{"compound": "GaSe-like AlTe monolayer supported on a polar α-In₂Se₃-like In₂S₃ monolayer", "system": "1×1 on 1×1 cells, the polar layer strained to fit, as the polar layer's dipole switches from away from GaSe-type AlTe to toward it", "method": "HSE06 on r2SCAN+rVV10 geometries", "remark": "not checked against measurements", "change in the mean electrostatic potential at GaSe-type AlTe's atoms relative to the polar layer's [V]": 1.240}